Simulation summary

Task: estimate the DFT-r2SCAN result for Ag9InSn2 (P-6m2, #187) (+3% biaxial strain in the (0001) plane, other dimensions held).
Answer: density of states N(E) averaged over approximately EF ± 0.4 eV 0.306 states/eV per atom and avg. in-plane stress (+ = tension) 4.498 GPa

Q: What does HLE17 give for Mg2In3MnS8 (R-3m, #166)?
A: The theoretical Eg is 0.00 eV.

Q: What does PBEsol+SOC give for MoCu3Te4 (P-43m)?
A: The density of states N(E) averaged over approximately EF ± 0.2 eV is 0.837 states/eV per atom.

Q: What does DFT-PBEsol give for Hf2Ti2IrCu (P4/mmm) (-1.2% biaxial strain in the (001) plane)?
A: The average volume per atom is 16.4 Å^3/atom.

Task: estimate the SevenNet-l3i5 (machine-learned potential) result for Cs5AuO2Te (P4/mmm).
Answer: compression modulus 16 GPa

Task: estimate the DFT-HSE06 result for Ir8AgAu (P2/m, #10).
Answer: formation energy 0.16 eV per atom

Task: estimate the GW (G0W0 from HSE06) result for PbCdSe2 (P3m1).
Answer: theoretical Eg 1.73 eV

Q: What does DFT-PBEsol give for HfTi2S4Se2 (P-3m1) (remark: doubtful: it includes the strain energy of another functional's geometry)?
A: The formation energy is -1.36 eV per atom.

Q: What does MS0 give for In4AlN5 (Cm, #8) (-1% biaxial strain in the (001) plane)?
A: The theoretical lowest direct bandgap is 0.289 eV.

Task: estimate the DFT-PBEsol result for Si3Sn (Fm-3m, #225).
Answer: average volume per atom 17.6 Å^3/atom

Task: estimate the SevenNet-0 (machine-learned potential) result for HfPdNiAl (F-43m).
Answer: formation energy -0.72 eV per atom

Q: What does DFT-PBEsol give for Ca2RuIrO6 (C2/m, #12)?
A: The magnetic moment is 0.05 μB per atom.

Task: estimate the MACE-MPA-0 (machine-learned potential) result for Co6NiTa2Sn2 (P3m1, #156).
Answer: formation energy -0.01 eV per atom

Task: estimate the r2SCAN+rVV10 result for Rh2I5Br (Cm).
Answer: calculated density 6.046 g cm⁻³, ⟨dNN⟩ 2.613 Å, a-axis length 6.765 Å, cell length b 11.56 Å, lattice parameter c 6.806 Å and lattice parameter β (conventional cell) 108.2 deg

Q: What does DFT-PBEsol give for K2Li2RhO4 (C2/m, #12)?
A: The average volume per atom is 11.8 Å^3/atom.

Q: What does rev-vdW-DF2 give for ZrSn2Te6 (P-3m1, #164)?
A: The compression modulus is 24 GPa.